First-principles data

Calculations on Re1 Ta2 (I4/mmm) with PET-MAD, in a cluster expansion on structures that the potential relaxed and DFT didn't yield a chemical ordering energy from a cluster expansion fitted to a machine-learning potential of 123 meV/atom.